Simulation summary

| Compound | Case | Method | Combined contribution of all arsenic atoms to the net spin magnetisation [electrons] | Combined contribution of all gallium atoms to the net spin magnetisation [electrons] | Combined contribution of all zirconium atoms to the net spin magnetisation [electrons] |
|---|---|---|---|---|---|
| gallium arsenide | zirconium substituting for gallium, spin-1/2 defect with net charge 0 and symmetry close to D2 | DFT-HSE06 | 0.13 | 0.13 | 0.74 |